Computed values

Within DFT (r2SCAN), the (10-10) surface of Fe2P-type Pt2Ge [P-62m] (5.9 Å film) is found to have a DOS within ~0.2 eV of EF of 0.456 states/eV per atom.
The (100) surface of khatyrkite (Al2Cu) (12.0 Å film) was studied in r2SCAN+rVV10, where its electron work function equals 4.54 eV.
Lead incorporated on the sodium sublattice (PbNa) in K2NaCl3 [P-3m1, #164] (1 in 4) was studied in revPBE, where its net magnetic moment of the simulation cell (spin only) equals 1 μB and its largest atomic spin magnetic moment equals 0.626 μB.
Arsenic incorporated on the selenium sublattice (AsSe) (next to 1 Hf and 2 Ta) in a sheet of HfTaPtSe6 (1 in 18) was studied in DFT (LDA), where its ΔE_sub equals 0.96 eV.